Calculated properties

Formula, Case, Method, Remark, Electron energy at the peak of the ionization cross section [eV]
gaseous EtCOOH, name: propionic acid, binary-encounter-Bethe (BEB) theory on G0W0 levels//ωB97X-D3(BJ), not checked against measurements, 85
gaseous AlCl2(OSiH3), name: dichloro(siloxo)aluminium, binary-encounter-Bethe (BEB) theory on G0W0 levels//ωB97X-D3(BJ), not checked against measurements, 70